{"formula": "Ti₂AlN", "sg": "P6₃/mmc", "case": "F at a vacancy trap on the Al sublattice", "xc": "DFT (r2SCAN)", "remark": "not checked against measurements", "log10 of the vacancy concentration per host atom required to trap 50% of the F at 100 °C": -28.0, "log10 of the vacancy concentration per host atom required to trap 50% of the F at 400 °C": -15.8, "log10 of the vacancy concentration per host atom required to trap 50% of the F at 800 °C": -10.1}
{"formula": "VC", "sg": "Fm-3m", "case": "F at a vacancy trap on the C sublattice", "xc": "DFT (r2SCAN)", "remark": "not checked against measurements; run without spin, though r2SCAN would give the crystal moments", "log10 of the vacancy concentration per host atom required to trap 50% of the F at 100 °C": -36.0, "log10 of the vacancy concentration per host atom required to trap 50% of the F at 400 °C": -19.8, "log10 of the vacancy concentration per host atom required to trap 50% of the F at 800 °C": -12.2}